PBEsol predicts that LiAg in P4/nmm (superlattice with a 2 + 2 repeat) has a ρ × λ parallel to the c axis of 14.27 10⁻¹⁶ Ω m². PBEsol gives D022 niobium trialuminide a ρ × λ parallel to the c axis of 65.02 10⁻¹⁶ Ω m². PBEsol predicts that beta1-trinickel silicide (uniaxial strain ε = +0.8% along [111]) has a ρ × λ parallel to the c axis of 25.06 10⁻¹⁶ Ω m², a strain energy E<sub>s</sub> of 0.757 meV per atom and an applied uniaxial stress (σ > 0 for tension) of 2.883 GPa. r2SCAN gives yttrium nickel borocarbide (YNi<sub>2</sub>B<sub>2</sub>C) in I4/mmm a ρ × λ parallel to the c axis of 11.41 10⁻¹⁶ Ω m². PBEsol predicts that HfZr<sub>2</sub>C<sub>3</sub> in P-3m1 (in the HfTa<sub>2</sub>C<sub>3</sub> lattice) has a ρ × λ parallel to the c axis of 27.43 10⁻¹⁶ Ω m². r2SCAN predicts that TaNb<sub>2</sub>CN<sub>2</sub> in P-6m2 has a ρ × λ parallel to the c axis of 74.44 10⁻¹⁶ Ω m², a Voigt-Reuss-Hill Poisson ratio ν<sub>VRH</sub> of 0.238, a polycrystalline longitudinal sound velocity of 7.587 km s⁻¹, a transverse sound velocity v<sub>t</sub> of the polycrystalline aggregate of 4.447 km s⁻¹ and an elastic Debye temperature θ<sub>D</sub> of 659.3 K. r2SCAN gives HfVNbN<sub>3</sub> in I4mm (in the HfTiNbN<sub>3</sub> lattice) a ρ × λ parallel to the c axis of 372.4 10⁻¹⁶ Ω m². PBEsol gives IrO2 in P42/mnm (+2.4% biaxial strain in the (001) plane) a ρ × λ parallel to the c axis of 16.76 10⁻¹⁶ Ω m², a strain energy E<sub>s</sub> of 16.76 meV per atom and an average of the two in-plane principal stresses (tension taken as positive) of 10.18 GPa. r2SCAN predicts that nickeline (NiAs) in P63/mmc has a ρ × λ parallel to the c axis of 7.925 10⁻¹⁶ Ω m². PBEsol predicts that YRh2Si2 in I4/mmm has a ρ × λ parallel to the c axis of 10.95 10⁻¹⁶ Ω m². PBEsol gives hexagonal titanium diboride a ρ × λ parallel to the c axis of 27.39 10⁻¹⁶ Ω m². r2SCAN predicts that alpha-ThSi2-type lanthanum disilicide (in the SrSi<sub>2</sub> lattice) has a ρ × λ parallel to the c axis of 16.78 10⁻¹⁶ Ω m².